Computed values

Ag2NiSn (space group F-43m)
functional: LAK
density of states within about 0.2 eV of the Fermi level: 0.378 states/eV per atom
mean Fermi velocity: 8.924 10⁵ m/s

Pb2NbTiO6 (space group P4mm)
functional: GGA-PBEsol
volume: 12.7 Å³ per atom

ScInO$_3$ (space group R3c)
functional: WC
mean electron effective mass: 0.39 electron masses

elpasolite CLYC (space group Fm$\bar{3}$m)
functional: DFT-LDA
mean electron effective mass: 1.20 electron masses